Simulation summary

crystal & symmetry & system & functional & share of the density of states projected onto magnetic ions at the poorer gap edge in dynamical mean-field theory (0 if there is no gap or a wide band sets it) [%] \\
\hline
triclinic CuWO4 & P-1 & double counting: following, bands: pbesol, kelvin: 600 & PBEsol+DMFT at 600 K with no U on the anions & 36 \\
Ta4MoC4 & I4/m & - & r2SCAN+DMFT at 600 K with a fixed double counting & 0.00 \\